Relaxed structures from a DFT study of Pt on Mg's site in MgZnO2 (Pmc21)

They can include metastable forms and reference structures, such as a clean host or a free molecule. Learned potentials proposed many of the starting structures, and made any amorphous part.

A periodic cell (Mg39O80PtZn40, charge -1, atomic moments summing to 0.9 μB), relaxed in r2SCAN:
160
Lattice="13.0582 0 0 6.5291 5.614 -10.3053 6.5291 11.228 5.1527" pbc="T T T"
Pt 19.123 6.187 -9.909
Mg 6.543 4.674 -7.682
Mg 9.785 4.658 -7.726
Mg 13.066 4.67 -7.735
Mg 16.353 4.675 -7.74
Zn 8.091 7.467 -7.712
Zn 11.398 7.474 -7.746
Zn 14.703 7.484 -7.743
Zn 18.014 7.462 -7.71
Mg 9.764 10.25 -7.72
Mg 13.053 10.255 -7.733
Mg 16.344 10.253 -7.724
Mg 19.584 10.281 -7.723
O 9.767 6.537 -7.135
O 13.051 6.55 -7.149
O 16.333 6.546 -7.126
O 11.414 9.36 -7.149
O 14.694 9.367 -7.146
O 17.975 9.364 -7.104
O 21.195 9.359 -7.11
O 13.059 12.129 -7.136
O 16.346 12.129 -7.113
O 19.589 12.147 -7.089
O 22.832 12.125 -7.116
O 6.544 6.525 -6.95
Zn 11.415 3.769 -5.172
Zn 14.708 3.772 -5.185
Mg 9.778 6.589 -5.165
Mg 13.057 6.585 -5.179
Mg 16.332 6.587 -5.156
Zn 11.42 9.361 -5.156
Zn 14.696 9.361 -5.154
Mg 13.064 12.183 -5.16
Zn 14.847 14.845 -5.232
Zn 24.465 14.952 -5.185
Zn 4.892 3.742 -5.124
Zn 8.159 3.74 -5.122
Zn 17.996 9.348 -5.122
Zn 8.141 9.356 -5.122
Mg 16.377 12.133 -5.137
Mg 19.597 12.176 -5.113
Mg 22.833 12.171 -5.137
Zn 17.974 14.958 -5.126
Zn 21.213 14.96 -5.131
Mg 6.531 6.556 -5.023
O 9.781 4.729 -4.557
O 13.065 4.719 -4.584
O 11.423 7.476 -4.579
O 14.687 7.478 -4.573
O 9.791 10.299 -4.55
O 13.056 10.304 -4.56
O 14.74 12.993 -4.571
O 11.413 13.063 -4.583
O 19.591 15.932 -4.553
O 22.841 15.923 -4.561
O 6.526 4.671 -4.488
O 16.332 4.725 -4.541
O 8.169 7.484 -4.513
O 17.948 7.475 -4.513
O 16.339 10.272 -4.541
O 19.594 10.321 -4.468
O 17.974 13.08 -4.519
O 21.217 13.086 -4.521
O 13.201 15.497 -4.489
O 16.341 15.912 -4.547
Zn 4.884 1.863 -2.558
Zn 8.154 1.87 -2.566
Zn 11.41 1.894 -2.573
Zn 14.716 1.894 -2.61
Mg 9.779 4.678 -2.595
Mg 13.064 4.666 -2.618
Mg 16.313 4.662 -2.573
Zn 11.424 7.483 -2.591
Zn 14.688 7.487 -2.586
Mg 9.801 10.271 -2.582
Mg 13.063 10.281 -2.589
Mg 16.323 10.266 -2.573
Zn 11.441 13.118 -2.596
Zn 14.7 13.112 -2.59
Mg 6.518 4.64 -2.527
Zn 8.163 7.489 -2.534
Zn 17.934 7.479 -2.532
Mg 19.588 10.296 -2.472
Zn 17.988 13.085 -2.495
Zn 21.201 13.088 -2.499
O 4.876 3.747 -1.972
O 8.167 3.756 -1.977
O 11.421 3.799 -2.03
O 14.681 3.767 -1.991
O 6.524 6.524 -1.959
O 9.804 6.539 -1.961
O 13.056 6.536 -1.984
O 16.299 6.525 -1.952
O 8.183 9.367 -1.975
O 11.438 9.365 -1.998
O 14.684 9.366 -1.989
O 17.94 9.357 -1.972
O 9.822 12.14 -2
O 13.065 12.148 -1.981
O 16.316 12.134 -1.983
O 11.431 14.98 -1.961
O 14.703 14.973 -1.951
O 17.959 15.003 -2.012
O 21.238 15.009 -2.022
O 19.595 12.155 -1.831
Zn 11.431 3.911 -0.061
Mg 3.151 0.94 0.007
Mg 6.49 0.961 0.006
Mg 9.796 0.977 -0.011
Zn 4.85 3.733 0.017
Zn 8.17 3.748 0.011
Zn 14.61 3.694 -0.009
Mg 16.29 6.536 0.016
Mg 6.518 6.558 0.015
Mg 9.795 6.595 0.004
Mg 13.063 6.608 -0.015
Zn 17.932 9.332 0.018
Zn 8.18 9.352 0.014
Zn 11.437 9.371 -0.01
Zn 14.696 9.368 0.002
Mg 9.822 12.188 -0.033
Mg 13.059 12.187 -0.007
Mg 16.303 12.186 -0.012
Mg 19.586 12.188 0.271
O 17.873 13.149 0.536
O 21.308 13.145 0.514
O 1.507 1.842 0.616
O 4.826 1.84 0.574
O 8.133 1.859 0.577
O 11.259 2.134 0.61
O 3.208 4.663 0.613
O 6.505 4.675 0.598
O 9.762 4.748 0.616
O 13.065 4.765 0.617
O 17.925 7.433 0.586
O 8.157 7.459 0.583
O 11.43 7.493 0.595
O 14.687 7.491 0.6
O 19.582 10.207 0.564
O 9.812 10.32 0.593
O 13.062 10.316 0.61
O 16.315 10.315 0.611
O 11.439 13.084 0.602
O 14.675 13.083 0.599
O 19.596 12.165 2.515
Zn 8.176 7.444 2.566
Zn 4.882 7.451 2.573
Zn 11.438 7.487 2.59
Zn 14.683 7.488 2.59
Mg 6.533 10.253 2.568
Mg 9.807 10.285 2.561
Mg 13.063 10.278 2.586
Mg 16.329 10.283 2.585
O 8.191 9.338 3.114
O 17.948 9.334 3.139
O 11.43 9.368 3.176
O 14.693 9.369 3.175
O 9.782 12.145 3.191
O 13.049 12.148 3.189
O 16.309 12.156 3.175

A periodic cell (Mg39O80PtZn40, charge +1, atomic moments summing to 2.7 μB), relaxed in r2SCAN:
160
Lattice="13.0582 0 0 6.5291 5.614 -10.3053 6.5291 11.228 5.1527" pbc="T T T"
Mg 9.796 4.648 -7.72
Mg 16.32 4.647 -7.72
Mg 13.058 4.655 -7.734
Zn 8.17 7.492 -7.652
Zn 11.43 7.488 -7.727
Zn 14.681 7.486 -7.724
Zn 17.942 7.491 -7.652
Mg 9.799 10.276 -7.722
Mg 13.057 10.27 -7.732
Mg 16.316 10.276 -7.723
Mg 19.587 10.286 -7.717
Mg 6.529 4.628 -7.648
O 6.528 6.522 -7.131
O 9.795 6.523 -7.126
O 13.055 6.526 -7.13
O 16.317 6.523 -7.126
O 11.426 9.365 -7.14
O 14.688 9.365 -7.141
O 17.955 9.374 -7.141
O 21.217 9.374 -7.141
O 13.055 12.142 -7.122
O 16.317 12.146 -7.121
O 22.851 12.146 -7.121
O 19.583 12.153 -7.123
Zn 11.431 3.751 -5.169
Zn 14.69 3.75 -5.169
Mg 13.057 6.567 -5.157
Mg 13.058 12.163 -5.15
Mg 19.587 12.185 -5.151
Zn 14.753 14.909 -5.163
Zn 24.417 14.908 -5.164
Zn 4.884 3.73 -5.135
Zn 8.175 3.729 -5.134
Mg 6.528 6.557 -5.139
Mg 9.801 6.562 -5.148
Mg 16.313 6.562 -5.148
Zn 8.156 9.356 -5.141
Zn 11.425 9.351 -5.148
Zn 14.684 9.351 -5.148
Zn 17.952 9.356 -5.141
Mg 16.331 12.164 -5.149
Mg 22.843 12.164 -5.149
Zn 17.961 14.964 -5.147
Zn 21.21 14.965 -5.148
O 6.53 4.681 -4.563
O 13.06 4.692 -4.555
O 8.161 7.465 -4.58
O 11.427 7.468 -4.565
O 14.687 7.468 -4.565
O 17.953 7.465 -4.58
O 9.79 10.296 -4.552
O 16.32 10.297 -4.552
O 19.584 10.308 -4.556
O 11.423 13.061 -4.556
O 14.694 13.061 -4.556
O 17.953 13.087 -4.564
O 21.222 13.087 -4.564
O 19.586 15.925 -4.551
O 9.801 4.69 -4.547
O 16.317 4.691 -4.547
O 13.055 10.298 -4.544
O 13.055 15.774 -4.494
O 16.315 15.923 -4.542
O 22.857 15.923 -4.543
Zn 4.905 1.863 -2.574
Zn 8.156 1.863 -2.573
Zn 11.362 1.904 -2.623
Zn 14.75 1.903 -2.625
Mg 6.529 4.645 -2.583
Mg 9.79 4.664 -2.578
Mg 13.058 4.664 -2.59
Mg 16.326 4.665 -2.579
Zn 8.158 7.477 -2.585
Zn 11.424 7.484 -2.577
Zn 14.682 7.483 -2.577
Zn 17.951 7.476 -2.586
Mg 9.797 10.259 -2.581
Mg 13.058 10.262 -2.572
Mg 16.32 10.259 -2.581
Mg 19.588 10.266 -2.583
Zn 11.431 13.076 -2.563
Zn 14.696 13.076 -2.563
Zn 17.961 13.087 -2.574
Zn 21.224 13.086 -2.574
O 4.892 3.745 -1.992
O 8.165 3.745 -1.992
O 11.429 3.751 -1.985
O 14.688 3.751 -1.987
O 6.526 6.521 -1.989
O 9.79 6.53 -1.974
O 13.054 6.524 -1.969
O 16.319 6.53 -1.975
O 8.161 9.357 -2.004
O 11.426 9.361 -1.984
O 14.69 9.361 -1.984
O 17.956 9.357 -2.004
O 9.795 12.131 -1.98
O 13.062 12.135 -1.965
O 16.33 12.131 -1.981
O 19.591 12.136 -1.982
O 11.414 14.962 -1.976
O 14.702 14.963 -1.975
O 17.958 14.974 -1.998
O 21.216 14.973 -1.998
Mg 3.302 0.936 -0.009
Mg 9.759 0.936 -0.007
Pt 13.064 0.899 -0.001
Mg 6.531 0.954 0.002
Zn 4.907 3.749 -0.002
Zn 8.158 3.749 -0.001
Zn 11.425 3.823 -0.01
Zn 14.703 3.825 -0.013
Mg 6.53 6.571 -0.012
Mg 9.79 6.584 -0.002
Mg 13.059 6.59 0.001
Mg 16.328 6.585 -0.002
Zn 8.171 9.357 -0.02
Zn 11.431 9.357 0.005
Zn 14.695 9.357 0.004
Zn 17.957 9.357 -0.02
Mg 9.8 12.171 -0.015
Mg 13.061 12.174 0.007
Mg 16.323 12.171 -0.015
Mg 19.59 12.18 -0.016
O 1.706 1.929 0.629
O 4.901 1.865 0.587
O 8.16 1.865 0.589
O 11.358 1.926 0.629
O 3.278 4.708 0.606
O 6.532 4.701 0.6
O 9.789 4.707 0.606
O 13.063 4.707 0.61
O 8.157 7.481 0.585
O 11.424 7.476 0.594
O 14.694 7.476 0.594
O 17.962 7.481 0.585
O 9.793 10.306 0.6
O 13.062 10.304 0.611
O 16.332 10.306 0.6
O 19.592 10.307 0.582
O 11.424 13.075 0.593
O 14.698 13.075 0.594
O 17.954 13.089 0.566
O 21.225 13.088 0.565
Mg 6.529 10.222 2.534
Zn 4.894 7.467 2.57
Zn 8.156 7.467 2.571
Zn 11.419 7.486 2.583
Zn 14.689 7.486 2.583
Mg 9.791 10.266 2.566
Mg 13.058 10.266 2.582
Mg 16.323 10.265 2.566
O 19.586 12.153 3.051
O 8.157 9.363 3.17
O 11.419 9.37 3.171
O 14.696 9.37 3.17
O 17.958 9.363 3.169
O 9.785 12.139 3.182
O 13.059 12.14 3.184
O 16.331 12.138 3.184

A periodic cell (Mg39O80PtZn40, charge +3, atomic moments summing to 0.9 μB), relaxed in r2SCAN with forces of up to 0.16 eV/Å left:
160
Lattice="13.0582 0 0 6.5291 5.614 -10.3053 6.5291 11.228 5.1527" pbc="T T T"
O 6.529 6.475 -7.905
Mg 13.059 10.281 -7.763
Mg 6.529 4.497 -7.691
Mg 9.801 4.635 -7.709
Mg 16.314 4.637 -7.711
Mg 13.057 4.654 -7.701
Zn 11.443 7.499 -7.713
Zn 14.674 7.496 -7.712
Mg 9.8 10.291 -7.711
Mg 16.316 10.293 -7.708
Mg 19.589 10.323 -7.703
Zn 8.228 7.534 -7.606
Zn 17.891 7.54 -7.61
O 11.427 9.377 -7.151
O 14.689 9.375 -7.15
O 9.784 6.524 -7.137
O 13.057 6.536 -7.13
O 16.337 6.525 -7.14
O 17.968 9.384 -7.137
O 21.208 9.381 -7.139
O 13.059 12.145 -7.139
O 16.311 12.163 -7.135
O 19.587 12.177 -7.109
O 22.862 12.161 -7.136
Mg 13.057 6.578 -5.158
Mg 16.304 6.556 -5.15
Mg 13.059 12.159 -5.168
Mg 16.338 12.168 -5.16
Mg 22.837 12.168 -5.162
Zn 14.857 14.834 -5.243
Zn 24.312 14.836 -5.243
Zn 4.873 3.714 -5.139
Zn 8.184 3.71 -5.136
Zn 11.435 3.729 -5.135
Zn 14.676 3.73 -5.139
Mg 9.811 6.554 -5.148
Zn 8.162 9.394 -5.127
Zn 11.431 9.359 -5.149
Zn 14.681 9.358 -5.147
Zn 17.956 9.394 -5.124
Mg 19.589 12.217 -5.139
Zn 17.973 14.983 -5.135
Zn 21.199 14.986 -5.14
O 9.798 4.686 -4.553
O 13.056 4.704 -4.564
O 16.316 4.687 -4.556
O 8.19 7.495 -4.586
O 11.425 7.475 -4.572
O 14.689 7.474 -4.571
O 17.925 7.494 -4.587
O 19.588 10.333 -4.554
O 11.427 13.06 -4.553
O 14.69 13.058 -4.551
O 17.944 13.107 -4.558
O 21.234 13.109 -4.559
O 13.057 15.732 -4.632
O 6.529 4.642 -4.549
Mg 6.528 6.561 -4.451
O 9.798 10.312 -4.547
O 13.056 10.305 -4.548
O 16.316 10.311 -4.547
O 16.286 15.94 -4.532
O 19.587 15.942 -4.521
O 22.886 15.943 -4.533
Zn 4.891 1.832 -2.569
Zn 8.171 1.833 -2.569
Mg 9.797 4.649 -2.59
Mg 16.318 4.648 -2.591
Mg 13.057 4.689 -2.61
Zn 11.44 7.496 -2.584
Zn 14.672 7.495 -2.582
Mg 9.799 10.288 -2.568
Mg 13.058 10.266 -2.576
Mg 16.317 10.288 -2.568
Mg 19.587 10.292 -2.583
Zn 11.413 13.052 -2.557
Zn 14.706 13.051 -2.555
Zn 17.963 13.101 -2.571
Zn 21.222 13.102 -2.572
Zn 11.423 1.877 -2.537
Zn 14.697 1.877 -2.537
Mg 6.529 4.526 -2.546
Zn 8.272 7.543 -2.542
Zn 17.84 7.54 -2.545
O 6.528 6.511 -2.208
O 4.864 3.718 -1.976
O 8.194 3.717 -1.975
O 11.448 3.755 -1.989
O 14.667 3.755 -1.991
O 9.818 6.512 -1.968
O 13.056 6.535 -1.961
O 16.296 6.51 -1.967
O 8.155 9.39 -1.983
O 11.421 9.368 -1.992
O 14.694 9.368 -1.992
O 17.96 9.387 -1.984
O 9.779 12.15 -1.952
O 13.059 12.141 -1.967
O 16.343 12.15 -1.953
O 19.591 12.153 -1.971
O 14.708 14.95 -1.981
O 11.407 14.95 -1.983
O 17.957 14.976 -1.968
O 21.217 14.977 -1.97
Mg 6.529 6.569 -0.135
Mg 3.293 0.94 -0.019
Mg 9.767 0.942 -0.021
Mg 6.53 0.969 0.024
Zn 4.895 3.748 0.005
Zn 8.169 3.747 0.007
Zn 11.44 3.915 -0.047
Zn 14.679 3.916 -0.05
Mg 9.801 6.592 0.005
Mg 13.058 6.641 0.006
Mg 16.316 6.591 0.006
Zn 8.149 9.379 0.014
Zn 11.428 9.374 -0.007
Zn 14.693 9.374 -0.007
Zn 17.968 9.374 0.012
Mg 9.775 12.184 0.018
Mg 13.059 12.171 0.008
Mg 16.344 12.183 0.017
Mg 19.589 12.182 -0.013
Pt 13.063 0.812 0.341
O 1.566 1.979 0.526
O 11.496 1.979 0.524
O 6.531 4.718 0.546
O 8.135 7.468 0.52
O 17.982 7.466 0.523
O 4.873 1.871 0.601
O 8.187 1.87 0.602
O 3.257 4.698 0.615
O 9.803 4.7 0.618
O 13.06 4.748 0.623
O 11.417 7.495 0.605
O 14.701 7.495 0.604
O 9.787 10.31 0.594
O 13.06 10.306 0.615
O 16.333 10.31 0.593
O 11.419 13.07 0.603
O 14.7 13.068 0.604
O 19.586 10.336 0.655
O 17.985 13.077 0.655
O 21.192 13.078 0.655
Zn 4.914 7.449 2.514
Zn 8.145 7.452 2.509
Mg 9.804 10.263 2.549
Mg 16.312 10.264 2.547
Zn 11.424 7.509 2.593
Zn 14.692 7.508 2.591
Mg 6.528 10.23 2.612
Mg 13.058 10.275 2.586
O 8.175 9.342 3.136
O 17.94 9.341 3.136
O 11.421 9.387 3.191
O 14.696 9.386 3.188
O 9.763 12.127 3.192
O 13.06 12.149 3.206
O 16.356 12.127 3.191
O 19.586 12.089 3.457

A periodic cell (Mg15O32PtZn16, atomic moments summing to 1.8 μB), relaxed in r2SCAN with forces of up to 0.17 eV/Å left:
64
Lattice="-6.5291 5.614 5.1527 -6.5291 5.614 -5.1527 -6.5291 -5.614 5.1527" pbc="T T T"
Mg -9.792 4.655 -2.572
Mg -6.536 4.68 -2.587
O -8.154 3.752 -1.989
O -4.912 3.756 -1.996
O -9.804 6.524 -1.964
Mg -9.636 0.882 -0.062
Mg -3.352 0.869 -0.06
Mg -6.495 0.93 -0.015
Zn -8.145 3.738 0.008
Zn -4.907 3.739 0.002
Zn -11.396 3.809 -0.027
Mg -9.797 6.593 0.004
Zn -11.43 9.387 -0.003
Pt -12.862 1.307 0.218
O -8.081 1.853 0.578
O -4.902 1.853 0.579
O -13.057 4.686 0.595
O -9.766 4.726 0.58
O -6.523 4.685 0.648
O -11.443 7.492 0.572
O -13.093 10.295 0.588
O -10.99 1.992 0.683
Mg -9.802 4.632 2.539
Mg -9.792 -0.966 2.583
Mg -6.533 -0.973 2.562
Zn -14.704 1.842 2.573
Zn -8.159 1.852 2.561
Zn -4.9 1.859 2.566
Mg -13.058 4.643 2.569
Mg -6.537 4.648 2.632
Zn -14.669 7.493 2.562
Zn -11.448 7.492 2.556
Zn -11.388 1.848 2.658
O -14.687 3.729 3.15
O -16.293 6.5 3.139
O -9.835 6.502 3.136
O -8.163 -1.875 3.159
O -4.895 -1.871 3.155
O -13.056 0.922 3.22
O -9.764 0.891 3.22
O -6.525 0.897 3.169
O -11.431 3.743 3.17
O -8.181 3.732 3.153
O -4.894 3.739 3.167
O -13.058 6.514 3.168
Zn -8.158 -1.902 5.136
Mg -6.531 0.952 5.134
Zn -14.678 3.705 5.143
Zn -8.192 3.748 5.134
Mg -13.062 0.932 5.192
Mg -9.778 0.935 5.186
Zn -11.442 3.698 5.159
O -8.364 -3.789 5.729
O -9.786 -0.946 5.743
O -8.148 1.866 5.734
O -13.061 4.675 5.742
O -14.689 1.85 5.758
O -11.421 1.829 5.757
O -16.301 4.668 5.758
O -9.827 4.652 5.763
Mg -9.794 -0.992 7.703
Zn -14.725 1.855 7.752
Zn -11.411 1.853 7.754
O -13.076 0.933 8.303

A periodic cell (Mg15O32PtZn16, atomic moments summing to 1.8 μB), relaxed in r2SCAN with forces of up to 0.23 eV/Å left:
64
Lattice="-6.5291 5.614 5.1527 -6.5291 5.614 -5.1527 -6.5291 -5.614 5.1527" pbc="T T T"
Mg -9.792 4.654 -2.563
Mg -6.511 4.678 -2.392
O -8.174 3.742 -1.979
O -4.857 3.734 -1.96
O -9.794 6.519 -1.96
Mg -9.832 0.944 0.023
Mg -6.551 0.96 0.013
Mg -3.292 0.953 0.004
Zn -11.449 3.738 0.023
Zn -8.183 3.711 0.007
Zn -4.869 3.719 0.021
Mg -9.798 6.524 0.009
Mg -13.052 6.573 0.002
Zn -11.308 9.269 -0.016
Pt -13.298 0.765 0.345
O -8.198 1.835 0.603
O -4.91 1.838 0.603
O -6.532 4.574 0.575
O -13.051 4.71 0.622
O -9.805 4.659 0.624
O -11.417 7.428 0.603
O -11.462 1.86 0.681
O -12.98 10.046 0.731
Mg -9.787 -0.955 2.582
Mg -6.517 -0.958 2.583
Zn -8.163 1.864 2.581
Zn -4.888 1.854 2.58
Mg -6.521 4.618 2.56
Mg -16.319 4.672 2.591
Mg -13.054 4.675 2.593
Mg -9.779 4.655 2.592
Zn -14.691 7.479 2.587
Zn -11.427 7.48 2.588
Zn -11.48 1.852 2.724
Zn -14.642 1.855 2.766
O -4.892 -1.855 3.202
O -8.154 -1.849 3.181
O -9.791 0.914 3.178
O -6.528 0.916 3.187
O -8.153 3.741 3.195
O -4.881 3.738 3.177
O -14.683 3.778 3.18
O -11.422 3.771 3.165
O -16.322 6.539 3.215
O -13.059 6.542 3.197
O -9.795 6.528 3.2
O -13.049 0.917 3.445
Zn -8.161 -1.76 5.144
Mg -9.788 0.959 5.144
Zn -8.199 3.702 5.166
Zn -14.676 3.762 5.165
Zn -11.423 3.768 5.152
Mg -13.053 0.95 5.493
O -14.777 1.908 5.716
O -11.342 1.926 5.721
O -8.305 -3.589 5.847
O -9.801 -0.896 5.778
O -8.154 1.835 5.753
O -16.323 4.702 5.772
O -13.048 4.707 5.772
O -9.772 4.711 5.773
O -13.05 0.925 7.715
Zn -14.719 1.885 7.734
Zn -11.39 1.893 7.732

A periodic cell (Mg39O80PtZn40, charge -2), relaxed in r2SCAN:
160
Lattice="13.0582 0 0 6.5291 5.614 -10.3053 6.5291 11.228 5.1527" pbc="T T T"
Mg 6.527 4.677 -7.768
Zn 11.394 7.455 -7.756
Zn 14.726 7.456 -7.755
Mg 13.057 10.246 -7.752
Mg 19.587 10.246 -7.766
Mg 9.78 4.665 -7.744
Mg 13.058 4.665 -7.739
Mg 16.334 4.664 -7.742
Zn 8.082 7.464 -7.727
Zn 18.031 7.461 -7.724
Mg 9.76 10.242 -7.75
Mg 16.356 10.243 -7.747
O 11.413 9.356 -7.176
O 14.702 9.356 -7.175
O 13.057 12.122 -7.153
O 9.777 6.527 -7.113
O 13.059 6.542 -7.148
O 16.338 6.524 -7.111
O 17.97 9.366 -7.093
O 21.204 9.366 -7.094
O 16.347 12.12 -7.125
O 19.587 12.124 -7.085
O 22.824 12.119 -7.128
O 6.528 6.459 -6.951
Zn 4.911 3.762 -5.155
Zn 8.155 3.762 -5.155
Zn 11.414 3.775 -5.158
Zn 14.709 3.773 -5.16
Mg 9.779 6.587 -5.159
Mg 13.06 6.59 -5.182
Mg 16.341 6.587 -5.158
Zn 11.415 9.371 -5.191
Zn 14.706 9.375 -5.189
Mg 13.057 12.196 -5.174
Mg 22.822 12.159 -5.151
Zn 14.683 14.972 -5.17
Zn 24.479 14.97 -5.171
Zn 8.137 9.357 -5.126
Zn 17.988 9.358 -5.123
Mg 19.587 12.145 -5.117
Mg 16.35 12.161 -5.148
Zn 17.971 14.91 -5.147
Zn 21.201 14.91 -5.144
Mg 6.531 6.542 -5.035
O 13.061 4.729 -4.576
O 11.424 7.49 -4.591
O 14.696 7.492 -4.594
O 13.059 10.307 -4.591
O 11.395 13.038 -4.597
O 14.717 13.039 -4.596
O 16.355 15.868 -4.566
O 19.586 15.901 -4.565
O 22.816 15.871 -4.564
O 6.532 4.668 -4.463
O 9.774 4.729 -4.544
O 16.346 4.728 -4.545
O 8.164 7.481 -4.515
O 17.957 7.481 -4.515
O 9.791 10.293 -4.547
O 16.33 10.294 -4.547
O 17.973 13.051 -4.513
O 21.202 13.05 -4.513
O 13.052 15.677 -4.516
O 19.591 10.307 -4.445
Zn 4.909 1.878 -2.599
Zn 8.162 1.877 -2.598
Mg 9.78 4.673 -2.578
Mg 13.06 4.679 -2.604
Mg 16.339 4.675 -2.58
Zn 11.418 7.499 -2.61
Zn 14.701 7.503 -2.615
Mg 9.794 10.283 -2.582
Mg 13.057 10.291 -2.621
Mg 16.321 10.286 -2.581
Zn 11.423 13.123 -2.619
Zn 14.686 13.124 -2.617
Zn 11.431 1.898 -2.524
Zn 14.7 1.898 -2.53
Mg 6.532 4.639 -2.506
Zn 8.164 7.493 -2.541
Zn 17.954 7.492 -2.541
Mg 19.587 10.304 -2.455
Zn 17.985 13.09 -2.488
Zn 21.189 13.085 -2.489
O 4.889 3.744 -1.967
O 8.173 3.743 -1.964
O 11.418 3.806 -2.023
O 14.703 3.804 -2.025
O 9.806 6.548 -1.967
O 16.31 6.548 -1.97
O 13.061 6.573 -2.018
O 8.182 9.369 -1.975
O 11.436 9.381 -2.013
O 14.679 9.383 -2.014
O 17.933 9.37 -1.975
O 9.81 12.146 -1.984
O 16.305 12.15 -1.984
O 13.055 12.151 -2.006
O 11.423 14.981 -1.978
O 14.69 14.983 -1.978
O 17.95 15.004 -2.005
O 21.222 15.001 -2.006
O 6.53 6.531 -1.949
O 19.586 12.158 -1.805
Mg 3.361 0.866 -0.067
Mg 9.7 0.868 -0.066
Mg 13.059 6.698 -0.056
Mg 6.53 0.925 -0.025
Zn 4.849 3.724 0.029
Zn 8.207 3.724 0.035
Zn 11.512 3.801 -0.024
Zn 14.604 3.793 -0.028
Mg 6.529 6.557 0.025
Mg 9.813 6.576 0.001
Mg 16.3 6.574 -0.001
Zn 8.179 9.345 0.015
Zn 17.934 9.343 0.015
Zn 11.424 9.396 -0.026
Zn 14.691 9.397 -0.027
Mg 9.81 12.206 -0.011
Mg 13.06 12.202 -0.038
Mg 16.311 12.209 -0.012
Mg 19.589 12.195 0.315
Pt 13.055 1.775 0.432
O 4.94 1.833 0.569
O 8.119 1.833 0.571
O 2.022 1.964 0.632
O 11.03 1.974 0.635
O 3.246 4.725 0.594
O 6.528 4.672 0.583
O 9.81 4.727 0.597
O 13.06 4.92 0.609
O 8.175 7.452 0.585
O 11.417 7.535 0.582
O 14.7 7.536 0.581
O 17.939 7.45 0.583
O 19.585 10.203 0.565
O 9.801 10.327 0.585
O 13.057 10.334 0.586
O 16.313 10.328 0.583
O 11.448 13.099 0.573
O 14.672 13.098 0.573
O 17.876 13.159 0.56
O 21.303 13.156 0.556
O 19.594 12.134 2.51
Zn 4.875 7.449 2.575
Zn 8.18 7.452 2.578
Zn 11.446 7.457 2.572
Zn 14.668 7.46 2.57
Mg 6.528 10.23 2.577
Mg 9.799 10.255 2.552
Mg 13.057 10.265 2.56
Mg 16.316 10.255 2.55
O 8.183 9.335 3.133
O 17.931 9.332 3.131
O 9.824 12.123 3.131
O 16.302 12.123 3.133
O 11.434 9.347 3.157
O 14.681 9.348 3.159
O 13.062 12.133 3.16

A periodic cell (Mg15O32PtZn16, charge -2), relaxed in r2SCAN with forces of up to 0.44 eV/Å left:
64
Lattice="-6.5291 5.614 5.1527 -6.5291 5.614 -5.1527 -6.5291 -5.614 5.1527" pbc="T T T"
Mg -9.731 4.744 -2.623
Mg -6.533 4.726 -2.509
O -8.171 3.783 -1.969
O -4.887 3.785 -1.978
O -9.788 6.571 -1.975
Mg -9.9 0.968 -0.088
Zn -11.492 3.705 -0.072
Mg -6.581 0.971 -0.023
Mg -3.278 0.971 -0.019
Zn -8.228 3.733 0.005
Zn -4.88 3.728 0.001
Mg -9.837 6.581 -0.029
Zn -11.48 9.469 -0.02
O -11.443 7.508 0.544
O -8.231 1.838 0.562
O -4.945 1.839 0.569
O -6.551 4.58 0.582
O -9.838 4.714 0.597
O -13.062 4.759 0.58
O -13.104 10.104 0.745
O -11.312 1.962 0.88
Zn -8.24 1.851 2.547
Zn -4.884 1.854 2.549
Mg -13.054 4.705 2.548
Zn -14.611 7.555 2.513
Zn -11.449 7.55 2.516
Mg -9.828 -0.887 2.559
Mg -6.545 -0.919 2.564
Zn -14.63 1.878 2.589
Mg -6.554 4.553 2.563
Mg -9.825 4.679 2.566
Zn -11.516 1.878 2.787
O -4.841 -1.675 3.088
O -6.564 0.96 3.14
O -8.219 3.721 3.141
O -4.877 3.732 3.133
O -16.157 6.533 3.087
O -8.201 -1.776 3.152
O -9.825 0.934 3.249
O -14.664 3.794 3.151
O -11.453 3.811 3.214
O -13.031 6.569 3.166
O -9.87 6.555 3.168
O -13.104 0.925 3.409
Pt -6.016 -4.338 4.494
Mg -6.539 1.003 5.106
Zn -14.732 3.787 5.119
Zn -8.161 3.783 5.134
Zn -8.128 -1.896 5.154
Mg -9.805 0.961 5.2
Zn -11.46 3.789 5.19
Mg -13.119 0.941 5.454
O -9.811 -0.907 5.744
O -14.802 1.936 5.702
O -8.171 1.868 5.697
O -16.34 4.737 5.748
O -9.806 4.718 5.724
O -8.355 -3.649 5.845
O -11.413 1.908 5.771
O -13.103 4.727 5.754
Mg -9.777 -0.955 7.702
O -13.322 0.825 7.742
Zn -14.848 1.981 7.711
Zn -11.294 1.973 7.74
